Relaxed structures from a DFT study of Cd on Si's site at the perfect screw dislocation in Si (Fd-3m)

They can include metastable forms and reference structures, such as a clean host or a free molecule. Learned potentials proposed many of the starting structures, and made any amorphous part.

The defect in the dipole's cell (CdSi575, charge +2), relaxed in r2SCAN:
576
Lattice="20.3435 -18.8596 1.9249 19.8426 18.8596 -1.9245 0 0 15.3992" pbc="T T T"
Si 28.896 9.826 -0.968
Si 13.283 8.966 -0.684
Si 26.661 9.091 -0.749
Si 24.437 5.974 -0.564
Si 13.277 6.61 -0.619
Si 15.503 9.773 -0.552
Si 24.413 13.01 -0.582
Si 17.764 5.88 -0.46
Si 19.982 6.686 -0.455
Si 19.974 9.043 -0.499
Si 22.196 9.845 -0.544
Si 15.502 12.132 -0.522
Si 22.189 12.205 -0.492
Si 17.721 12.934 -0.451
Si 17.791 3.525 -0.315
Si 17.701 15.29 -0.322
Si 19.912 16.104 -0.3
Si 19.848 18.457 -0.053
Si 15.734 0.367 -0.016
Si 22.339 0.427 -0.026
Si 39.059 0.388 0
Si 13.569 -0.448 0.056
Si 5.593 0.441 0.081
Si 28.821 0.572 0.099
Si 20.174 -2.744 0.279
Si 24.654 -3.491 0.423
Si 13.504 -2.807 0.369
Si 5.483 2.786 0.361
Si 34.529 3.478 0.367
Si 32.312 2.655 0.477
Si 11.319 -3.696 0.647
Si 26.862 -2.657 0.584
Si 7.713 3.51 0.616
Si 11.309 -6.014 0.718
Si 7.707 5.885 0.714
Si 30.033 6.696 0.824
Si 29.134 -9.022 0.943
Si 29.134 -6.65 0.872
Si 30.031 9.049 0.91
Si 9.056 -6.676 1.038
Si 9.923 9.018 0.984
Si 27.783 6.041 1.141
Si 9.921 6.652 1.061
Si 31.356 -5.899 1.19
Si 27.787 3.73 1.184
Si 12.158 9.763 1.197
Si 25.548 9.851 1.228
Si 31.348 -3.525 1.275
Si 25.545 12.216 1.294
Si 6.762 -2.663 1.377
Si 12.202 2.68 1.357
Si 14.409 5.846 1.35
Si 16.63 6.647 1.441
Si 23.326 6.708 1.395
Si 16.625 9.005 1.388
Si 23.321 9.066 1.365
Si 18.846 9.808 1.427
Si 14.378 12.914 1.391
Si 4.543 -3.485 1.494
Si 33.577 -2.8 1.524
Si 25.57 2.927 1.46
Si 14.423 3.487 1.5
Si 21.105 5.91 1.477
Si 18.838 12.164 1.468
Si 21.056 12.968 1.457
Si 10.283 -0.547 1.609
Si 18.917 2.74 1.642
Si 21.127 3.554 1.614
Si 21.028 15.323 1.597
Si 25.564 0.631 1.721
Si 33.467 -0.455 1.786
Si 2.194 0.417 1.902
Si 12.402 0.356 1.891
Si 18.991 0.391 1.917
Si 35.694 0.362 1.896
Si 16.784 -0.427 1.963
Si 6.674 -0.337 2.028
Si 23.439 -0.349 1.975
Si 19.156 -16.12 2.172
Si 21.367 -15.304 2.199
Si 21.312 -3.518 2.239
Si 16.835 -2.779 2.199
Si 35.651 2.705 2.248
Si 21.346 -12.949 2.335
Si 14.621 -3.582 2.298
Si 23.54 -2.703 2.304
Si 4.358 3.575 2.288
Si 16.885 -12.212 2.367
Si 23.564 -12.146 2.416
Si 16.879 -9.852 2.424
Si 19.101 -9.047 2.388
Si 19.097 -6.688 2.35
Si 14.635 -5.936 2.425
Si 21.319 -5.879 2.369
Si 14.663 -13.018 2.451
Si 23.563 -9.787 2.453
Si 25.786 -6.62 2.54
Si 10.153 -2.772 2.515
Si 28.95 0.596 2.524
Si 31.171 3.499 2.513
Si 12.422 -9.077 2.616
Si 25.782 -8.981 2.598
Si 12.42 -6.731 2.63
Si 28.009 -5.833 2.744
Si 28.014 -3.436 2.664
Si 8.81 2.869 2.662
Si 31.16 5.859 2.676
Si 8.707 0.563 2.936
Si 28.895 9.832 2.891
Si 7.935 -5.865 3.031
Si 28.92 2.857 3.016
Si 32.505 -6.745 3.112
Si 11.057 5.851 3.051
Si 26.668 6.714 3.135
Si 26.666 9.074 3.132
Si 7.944 -3.496 3.154
Si 30.249 -2.78 3.227
Si 11.058 3.483 3.191
Si 13.281 6.635 3.235
Si 13.277 8.997 3.169
Si 24.445 5.932 3.321
Si 19.97 9.036 3.349
Si 15.502 9.782 3.298
Si 22.192 9.838 3.304
Si 15.496 12.14 3.326
Si 24.409 12.999 3.257
Si 34.71 -3.589 3.439
Si 24.456 3.571 3.442
Si 17.756 5.872 3.387
Si 19.976 6.68 3.393
Si 22.187 12.197 3.355
Si 17.715 12.942 3.4
Si 36.922 -2.784 3.541
Si 3.394 -2.718 3.477
Si 15.563 2.7 3.479
Si 17.778 3.516 3.529
Si 17.692 15.298 3.53
Si 22.242 2.776 3.561
Si 19.904 16.108 3.555
Cd 26.86 -0.374 3.733
Si 3.239 -0.377 3.816
Si 36.869 -0.431 3.769
Si 15.605 0.358 3.839
Si 22.296 0.428 3.844
Si 32.475 0.362 3.826
Si 39.077 0.385 3.825
Si 19.83 18.459 3.819
Si 13.38 -0.455 3.937
Si 20.107 -0.402 3.864
Si 5.404 0.437 3.899
Si 22.491 -16.093 4.098
Si 18.027 -15.344 4.128
Si 17.954 -3.566 4.137
Si 20.166 -2.752 4.125
Si 30.339 -0.551 4.073
Si 13.489 -2.8 4.216
Si 5.47 2.796 4.213
Si 34.511 3.489 4.23
Si 18.003 -12.987 4.272
Si 24.684 -12.931 4.342
Si 20.224 -12.181 4.268
Si 20.215 -9.824 4.315
Si 15.755 -6.721 4.337
Si 22.428 -6.666 4.321
Si 17.974 -5.92 4.267
Si 24.651 -3.507 4.307
Si 13.547 -12.233 4.421
Si 15.76 -9.077 4.365
Si 22.437 -9.025 4.365
Si 24.651 -5.873 4.435
Si 32.285 2.68 4.366
Si 26.907 -12.15 4.519
Si 13.542 -9.881 4.495
Si 26.907 -9.793 4.536
Si 11.257 -3.523 4.462
Si 7.655 3.684 4.502
Si 11.266 -5.898 4.555
Si 26.891 -2.819 4.597
Si 7.667 6.004 4.58
Si 29.144 -6.681 4.718
Si 30.016 6.639 4.669
Si 29.136 -9.044 4.782
Si 9.928 9.025 4.837
Si 30.016 9.006 4.754
Si 9.05 -6.665 4.898
Si 9.919 6.665 4.906
Si 31.398 -6.023 5.026
Si 27.802 5.848 5.001
Si 31.417 -3.703 5.091
Si 27.816 3.454 5.083
Si 12.158 9.772 5.073
Si 25.533 9.871 5.075
Si 25.531 12.226 5.146
Si 6.772 -2.696 5.197
Si 12.212 2.65 5.234
Si 14.407 5.834 5.197
Si 23.315 6.708 5.245
Si 16.625 9.003 5.236
Si 23.315 9.068 5.214
Si 14.38 12.914 5.249
Si 4.55 -3.502 5.332
Si 25.593 2.693 5.332
Si 21.096 5.91 5.327
Si 16.629 6.643 5.29
Si 18.847 9.808 5.275
Si 18.841 12.166 5.314
Si 21.062 12.972 5.304
Si 33.598 -2.813 5.37
Si 14.43 3.471 5.353
Si 21.038 15.33 5.442
Si 8.688 0.533 5.458
Si 18.904 2.738 5.487
Si 21.114 3.555 5.463
Si 33.641 -0.454 5.669
Si 6.569 -0.371 5.733
Si 18.969 0.387 5.74
Si 35.811 0.363 5.745
Si 16.779 -0.433 5.765
Si 23.356 -0.41 5.817
Si 25.541 0.337 5.809
Si 2.193 0.415 5.8
Si 12.298 0.325 5.885
Si 19.16 -16.125 6.016
Si 21.372 -15.316 6.044
Si 16.823 -2.784 6.038
Si 14.612 -3.592 6.142
Si 21.265 -3.55 6.089
Si 35.667 2.702 6.09
Si 4.353 3.571 6.144
Si 21.347 -12.961 6.182
Si 16.879 -12.213 6.22
Si 19.092 -9.057 6.241
Si 19.08 -6.702 6.204
Si 21.297 -5.903 6.223
Si 23.475 -2.752 6.162
Si 14.657 -13.015 6.315
Si 23.566 -12.162 6.266
Si 16.871 -9.857 6.277
Si 23.557 -9.807 6.303
Si 14.628 -5.949 6.265
Si 12.404 -9.094 6.439
Si 25.784 -9.034 6.445
Si 12.404 -6.734 6.432
Si 25.779 -6.675 6.394
Si 8.819 2.756 6.37
Si 31.118 3.477 6.413
Si 28.043 -3.606 6.532
Si 10.162 -2.881 6.507
Si 31.134 5.847 6.539
Si 28.018 -5.952 6.618
Si 30.334 -0.582 6.639
Si 28.89 9.809 6.731
Si 10.264 -0.575 6.787
Si 7.917 -5.861 6.889
Si 30.273 -2.893 6.938
Si 11.04 5.846 6.896
Si 26.659 6.704 6.928
Si 26.658 9.06 6.947
Si 32.504 -6.733 7.008
Si 7.914 -3.495 7.032
Si 28.912 2.741 7.048
Si 11.027 3.478 7.013
Si 13.284 8.965 7.014
Si 24.448 5.896 7.138
Si 13.277 6.609 7.08
Si 15.502 9.774 7.147
Si 24.411 13.011 7.116
Si 17.761 5.879 7.239
Si 19.979 6.686 7.245
Si 19.972 9.043 7.201
Si 22.194 9.845 7.154
Si 15.502 12.133 7.176
Si 22.188 12.205 7.207
Si 17.72 12.935 7.248
Si 34.712 -3.59 7.296
Si 3.413 -2.719 7.318
Si 15.579 2.707 7.338
Si 24.458 3.522 7.266
Si 36.92 -2.782 7.401
Si 22.234 2.754 7.397
Si 17.788 3.525 7.384
Si 17.701 15.292 7.378
Si 19.911 16.108 7.399
Si 32.377 0.32 7.54
Si 19.846 18.46 7.642
Si 3.369 -0.375 7.675
Si 20.041 -0.412 7.714
Si 36.866 -0.432 7.661
Si 15.733 0.366 7.68
Si 22.229 0.405 7.695
Si 39.056 0.389 7.693
Si 13.568 -0.449 7.754
Si 26.65 -0.414 7.762
Si 5.594 0.44 7.781
Si 22.485 -16.092 7.959
Si 18.035 -15.338 7.972
Si 17.931 -3.57 7.988
Si 20.139 -2.761 7.977
Si 28.764 0.524 7.971
Si 18.008 -12.985 8.12
Si 20.227 -12.182 8.115
Si 17.957 -5.925 8.119
Si 24.636 -3.523 8.135
Si 13.502 -2.81 8.068
Si 5.482 2.785 8.062
Si 34.522 3.469 8.072
Si 24.685 -12.934 8.203
Si 20.216 -9.827 8.163
Si 15.747 -9.083 8.216
Si 22.437 -9.028 8.213
Si 15.738 -6.726 8.19
Si 22.428 -6.672 8.169
Si 32.305 2.645 8.19
Si 13.522 -12.232 8.277
Si 13.52 -9.867 8.345
Si 24.65 -5.879 8.275
Si 11.316 -3.701 8.346
Si 26.861 -2.731 8.312
Si 7.714 3.506 8.317
Si 26.9 -12.139 8.419
Si 26.906 -9.79 8.418
Si 11.304 -6.022 8.417
Si 7.707 5.88 8.417
Si 30.016 6.67 8.528
Si 29.156 -6.713 8.592
Si 30.021 9.03 8.61
Si 29.147 -9.068 8.651
Si 9.053 -6.689 8.737
Si 9.928 9.001 8.698
Si 27.765 6 8.847
Si 9.924 6.64 8.768
Si 31.365 -5.915 8.891
Si 27.75 3.679 8.911
Si 12.161 9.755 8.899
Si 25.548 9.846 8.918
Si 31.366 -3.538 8.978
Si 25.545 12.212 8.988
Si 6.762 -2.663 9.076
Si 12.202 2.681 9.058
Si 14.408 5.846 9.05
Si 16.63 6.647 9.14
Si 23.329 6.69 9.079
Si 16.624 9.005 9.088
Si 23.323 9.055 9.052
Si 18.844 9.808 9.126
Si 14.38 12.912 9.092
Si 4.543 -3.485 9.194
Si 33.59 -2.804 9.223
Si 25.57 2.78 9.21
Si 14.423 3.487 9.2
Si 21.105 5.902 9.173
Si 18.836 12.165 9.168
Si 21.054 12.972 9.154
Si 10.285 -0.548 9.309
Si 18.913 2.735 9.34
Si 21.125 3.545 9.314
Si 21.026 15.326 9.296
Si 33.481 -0.457 9.482
Si 23.327 -0.393 9.645
Si 2.194 0.418 9.599
Si 12.405 0.356 9.592
Si 18.963 0.387 9.632
Si 25.489 0.427 9.577
Si 35.703 0.361 9.588
Si 16.765 -0.431 9.67
Si 6.674 -0.338 9.729
Si 19.154 -16.12 9.869
Si 21.365 -15.305 9.897
Si 21.271 -3.545 9.931
Si 16.825 -2.784 9.902
Si 35.658 2.705 9.947
Si 21.344 -12.951 10.034
Si 19.081 -6.702 10.05
Si 14.614 -3.587 9.999
Si 23.48 -2.733 9.992
Si 4.358 3.575 9.987
Si 16.878 -12.22 10.068
Si 23.562 -12.151 10.116
Si 16.87 -9.861 10.124
Si 19.092 -9.059 10.088
Si 14.627 -5.943 10.126
Si 21.299 -5.899 10.069
Si 14.656 -13.026 10.153
Si 23.561 -9.794 10.153
Si 25.788 -6.637 10.241
Si 10.154 -2.773 10.214
Si 31.158 3.485 10.229
Si 12.412 -9.09 10.317
Si 25.78 -8.992 10.298
Si 12.413 -6.74 10.33
Si 28.044 -3.514 10.334
Si 28.026 -5.88 10.44
Si 8.81 2.868 10.363
Si 31.155 5.851 10.379
Si 28.805 0.556 10.492
Si 8.708 0.561 10.637
Si 28.895 9.834 10.588
Si 7.935 -5.868 10.728
Si 28.912 2.866 10.746
Si 32.512 -6.753 10.815
Si 11.057 5.848 10.759
Si 26.662 6.727 10.826
Si 26.664 9.082 10.826
Si 7.945 -3.498 10.851
Si 30.26 -2.789 10.918
Si 11.058 3.481 10.896
Si 13.282 6.633 10.938
Si 13.277 8.996 10.873
Si 24.442 5.936 11.008
Si 19.971 9.035 11.046
Si 15.502 9.781 11
Si 22.192 9.839 10.991
Si 15.496 12.139 11.03
Si 22.187 12.198 11.047
Si 24.409 12.999 10.952
Si 34.715 -3.591 11.143
Si 24.453 3.581 11.128
Si 17.757 5.871 11.086
Si 19.978 6.676 11.091
Si 17.715 12.942 11.102
Si 36.925 -2.784 11.242
Si 3.393 -2.716 11.176
Si 15.565 2.7 11.181
Si 17.781 3.514 11.231
Si 17.692 15.3 11.234
Si 22.246 2.767 11.258
Si 19.903 16.109 11.256
Si 26.781 -0.347 11.418
Si 3.237 -0.376 11.515
Si 36.878 -0.43 11.466
Si 32.517 0.362 11.523
Si 39.083 0.387 11.522
Si 19.829 18.46 11.521
Si 13.38 -0.454 11.643
Si 20.096 -0.403 11.573
Si 5.402 0.438 11.599
Si 15.606 0.359 11.551
Si 22.281 0.419 11.553
Si 22.491 -16.092 11.797
Si 18.031 -15.343 11.828
Si 17.949 -3.568 11.84
Si 20.159 -2.754 11.828
Si 30.407 -0.56 11.782
Si 13.49 -2.8 11.919
Si 5.469 2.796 11.913
Si 34.527 3.493 11.931
Si 18.006 -12.985 11.972
Si 24.684 -12.931 12.043
Si 20.226 -12.178 11.968
Si 20.218 -9.821 12.014
Si 15.753 -6.723 12.038
Si 22.436 -6.658 12.016
Si 17.971 -5.923 11.969
Si 24.64 -3.489 11.972
Si 13.541 -12.239 12.123
Si 15.757 -9.08 12.065
Si 22.44 -9.017 12.063
Si 24.659 -5.852 12.121
Si 26.857 -2.664 12.103
Si 32.309 2.686 12.06
Si 26.906 -12.151 12.219
Si 13.539 -9.885 12.196
Si 26.908 -9.796 12.238
Si 11.258 -3.522 12.162
Si 7.654 3.685 12.203
Si 11.267 -5.897 12.254
Si 7.667 6.005 12.281
Si 29.147 -6.688 12.426
Si 30.026 6.664 12.366
Si 29.136 -9.047 12.489
Si 9.924 9.032 12.544
Si 30.024 9.026 12.453
Si 9.051 -6.663 12.596
Si 9.916 6.67 12.612
Si 31.401 -6.028 12.725
Si 27.807 5.909 12.702
Si 31.415 -3.709 12.793
Si 27.809 3.541 12.77
Si 12.156 9.775 12.776
Si 25.533 9.88 12.77
Si 25.531 12.233 12.843
Si 6.772 -2.695 12.895
Si 12.213 2.649 12.935
Si 14.409 5.834 12.898
Si 23.31 6.733 12.926
Si 16.627 9.001 12.936
Si 23.311 9.084 12.904
Si 4.55 -3.502 13.03
Si 25.587 2.799 13.048
Si 21.1 5.911 13.025
Si 16.631 6.642 12.991
Si 18.849 9.806 12.973
Si 18.843 12.164 13.013
Si 14.378 12.915 12.952
Si 21.064 12.969 13.001
Si 33.598 -2.811 13.072
Si 14.431 3.47 13.054
Si 21.039 15.327 13.141
Si 8.686 0.533 13.158
Si 18.912 2.74 13.189
Si 21.122 3.555 13.162
Si 25.685 0.454 13.335
Si 6.567 -0.371 13.432
Si 33.675 -0.449 13.363
Si 35.837 0.365 13.449
Si 16.791 -0.43 13.477
Si 23.469 -0.368 13.472
Si 2.193 0.416 13.5
Si 18.987 0.39 13.457
Si 12.297 0.325 13.588
Si 19.165 -16.122 13.716
Si 21.376 -15.312 13.744
Si 16.832 -2.78 13.744
Si 14.618 -3.586 13.844
Si 21.294 -3.526 13.783
Si 23.508 -2.709 13.841
Si 35.68 2.706 13.789
Si 4.354 3.575 13.844
Si 21.352 -12.955 13.882
Si 16.886 -12.206 13.92
Si 19.1 -9.046 13.94
Si 19.094 -6.689 13.902
Si 21.314 -5.882 13.919
Si 14.666 -13.008 14.013
Si 23.57 -12.153 13.965
Si 16.879 -9.848 13.976
Si 23.563 -9.796 14.001
Si 14.634 -5.942 13.966
Si 12.412 -9.082 14.138
Si 25.789 -9.013 14.14
Si 12.41 -6.724 14.132
Si 25.786 -6.65 14.082
Si 28.005 -3.489 14.15
Si 8.818 2.756 14.069
Si 31.145 3.506 14.093
Si 10.163 -2.88 14.207
Si 31.15 5.872 14.233
Si 28.006 -5.859 14.277
Si 30.4 -0.588 14.268
Si 10.262 -0.574 14.488
Si 7.918 -5.857 14.587
Si 30.258 -2.881 14.628
Si 11.04 5.846 14.595
Si 26.661 6.746 14.63
Si 32.501 -6.731 14.711
Si 7.915 -3.493 14.731
Si 28.932 2.809 14.695
Si 11.026 3.478 14.714
Si 24.44 3.634 14.934
Si 34.706 -3.59 14.999
Si 3.414 -2.72 15.017
Si 15.582 2.709 15.038
Si 36.916 -2.782 15.105
Si 22.251 2.777 15.105
Si 32.404 0.329 15.23
Si 3.368 -0.376 15.374
Si 20.116 -0.394 15.415
Si 36.87 -0.432 15.37
Si 26.692 -0.338 15.359
Si 22.486 -16.09 15.659
Si 18.044 -15.334 15.673
Si 17.957 -3.554 15.69
Si 18.015 -12.979 15.819
Si 20.233 -12.174 15.814
Si 17.973 -5.912 15.818
Si 24.686 -12.928 15.902
Si 20.224 -9.817 15.862
Si 15.758 -9.071 15.915
Si 22.445 -9.014 15.911
Si 15.752 -6.713 15.889
Si 22.441 -6.655 15.866
Si 13.536 -12.215 15.973
Si 13.531 -9.852 16.044
Si 24.663 -5.852 15.966
Si 26.901 -12.128 16.117
Si 26.905 -9.775 16.113
